* AlCu4Zn3 (I4/mmm, #139): r²SCAN atomic volume 12.5 A^3/atom
* Au2IrLa4Pt (P2/m, #10): r²SCAN atomic volume 28.3 A^3/atom
* BaAg4Ga2 (Cmmm): r²SCAN atomic volume 21.7 A^3/atom
* Sc4RuAl (F-43m): r²SCAN atomic volume 20.7 A^3/atom
* F3O3TeTl3 (R3m, #160): r²SCAN atomic volume 19.4 A^3/atom
* AgK4O12Pu3 (C2/m, #12): r2SCAN+U atomic volume 15.6 A^3/atom
* B6Co12Gd (R-3m, #166): r²SCAN atomic volume 9.8 A^3/atom
* FrRb2F3 (Immm): r²SCAN atomic volume 24.7 A^3/atom